{"compound": "amorphous SiO2 with 4.1 OH per nm²", "system": "surface O atom (bonded to Si, and to B of the adsorbate; accepting an H bond from O; 0.7 Å below the adsorbate-free surface's top heavy atom) beside reacted BH3 (split into BH2 (on O) and H (on Si)), coverage 0.69 per nm²", "method": "r²SCAN+rVV10", "remark": "one small patch, and a learned potential made the glass; the surface is metastable, as it has a lower form; other products may be lower", "bonded O–Si distance [Å]": 1.65, "distance from surface O to the bonded B atom of the adsorbate [Å]": 1.37, "length of the hydrogen bond accepted from oxygen, measured between H and the acceptor [Å]": 1.90}